Computed values

r2SCAN+rVV10 gives Rb4MgCl6 in No. 167 a calculated bandgap of 5.4 eV.
r2SCAN shifted to the HSE06 gap gives LiNpO2(PO4) in P-1 an energy at which direct absorption first reaches 1 per micrometre of 4.76 eV, a calculated onset–gap separation (E_onset − E_gap) of 0.95 eV, an energy at which direct absorption first reaches 10 per micrometre of 4.98 eV, an α_direct at λ = 589 nm of 0.00 per μm and a theoretical maximum power conversion efficiency of a 0.5 μm thick solar cell from direct absorption of 0.0 %.
r2SCAN gives Ti4MoRh3 in No. 139 a mean Bader effective charge QB of Ti of 1.38 e, a mean Bader effective charge QB of Mo of -0.88 e and a mean Bader effective charge QB of Rh of -1.55 e.
r2SCAN gives CaLa2Cu in No. 63 an unscreened Drude ħω_p of 2.46 eV, a lowest bare plasma energy over all polarisations of 2.03 eV, a ħω of the lowest plasmon of 10.62 eV, a −Re(ε)/Im(ε) at a wavelength of 633 nm of 0.41, a solar absorptance of an opaque sample of 38 % and a visible transmittance T_vis at a film thickness of 10 nm of 30 %.